DFT results

compound & symmetry & theory & remark & highest zone-center phonon [cm-1] \\
\hline
tetragonal NbRu$_5$Al$_4$ & P4/mmm & PET-OMAD-S (machine-learned potential) & without LO-TO splitting & 361 \\
monoclinic Ba$_3$LaS$_4$ & P2/c & PET-MAD-S 1.6 (machine-learned potential) & without LO-TO splitting & 228 \\
hexagonal SrPdP & P6$_3$/mmc & PET-MAD-S 1.6 (machine-learned potential) & without LO-TO splitting & 283 \\
trigonal Au$_4$In$_3$Sb$_3$ & P3m1 & r2SCAN & without LO-TO splitting & 134 \\
trigonal TaVN & P3m1 & PET-OMat-S (machine-learned potential) & without LO-TO splitting & 557 \\
orthorhombic Ti$_2$CoNiSi$_2$ & Pmc2$_1$ & PBEsol & without LO-TO splitting & 445 \\
tetragonal AgIn$_4$ & I4/m & PBEsol & without LO-TO splitting & 120 \\
hexagonal ScInS$_2$ & P6$_3$/mmc & PBEsol & without LO-TO splitting & 360 \\
orthorhombic Al$_5$P$_2$Sb$_3$ & Imm2 & PBEsol & without LO-TO splitting & 410 \\
orthorhombic PbCd$_3$Se$_2$Te$_2$ & Amm2 & PET-OMat-S (machine-learned potential) & without LO-TO splitting & 176 \\
tetragonal YZrCo$_2$ & P4/mmm & PET-OMat-S (machine-learned potential) & without LO-TO splitting & 216 \\
rhombohedral TiCoSi$_4$ & R-3m & SevenNet-l3i5 (machine-learned potential) & without LO-TO splitting & 441 \\
Co3In2O8 & C2/m & PET-OMat-S (machine-learned potential) & without LO-TO splitting & 641 \\
hexagonal TiNi$_2$ & P6$_3$/mmc & PET-OMat-S (machine-learned potential) & without LO-TO splitting & 397 \\
Mn3Rh2Pt & P-3m1 & PBEsol & without LO-TO splitting & 249 \\
tetragonal Hf$_4$IrAu & P4/mmm & SevenNet-0 (machine-learned potential) & without LO-TO splitting & 133 \\
rhombohedral NiAgCu$_2$ & R3m & PBEsol & without LO-TO splitting & 269 \\
monoclinic Ag$_2$GeS$_3$ & P2$_1$/c & PBEsol & without LO-TO splitting & 418 \\
trigonal PbVAsO$_6$ & P312 & SevenNet-0 (machine-learned potential) & without LO-TO splitting & 652 \\
Co5Pd & P-3m1 & PBEsol & without LO-TO splitting & 281 \\
tetragonal BaIn$_3$Bi & I4mm & PET-OMAD-S (machine-learned potential) & without LO-TO splitting & 125 \\
YPtNi & P-62m & PBEsol & without LO-TO splitting & 276 \\
FeIr8 & I4/mmm & PBEsol & without LO-TO splitting & 216 \\
orthorhombic Ni$_3$B & Cmcm & PBEsol & without LO-TO splitting & 607 \\